First-principles data

| formula | system | theory | remark | result |
|---|---|---|---|---|
| amorphous mixed oxide of indium, gallium and zinc in the atomic proportions 3:2:1 | Zn atom (bonded to 4 O at 1.97 to 2.04 Å), defect-free, melt-quenched sample 8 | r2SCAN with semicore states | such values missed their lab check; a learned potential made the glass | quadrupole coupling C_Q of ⁶⁷Zn -20.6 MHz |
| amorphous mixed oxide of indium, gallium and zinc in the atomic proportions 2:1:3 | In atom (bonded to 6 O; 2.61 Å from the defect) at interstitial H (charge +1; as a hydroxyl; nearest metals Zn at 2.4 Å, Zn at 2.4 Å, In at 2.5 Å, In at 2.6 Å and In at 2.7 Å) | LAK on r2SCAN geometries | such values missed their lab check, which had only other elements; a learned potential made the glass; the sign means little, as η is near 1 | quadrupole coupling C_Q of ¹¹⁵In -134 MHz |